Compound & Symmetry & measured & Theory & Remark & Result \\
\hline
ScInSi2O7 & C2 & - & r²SCAN & doubtful: it includes the strain energy of another functional's geometry & ΔE_f -3.00 eV atom⁻¹ \\
rock-salt ZnO & Fm-3m & ZnO (P63mc): band gap = 3.35 eV (300 K) & GW (G0W0@LDA) & - & theoretical E_g 2.63 eV \\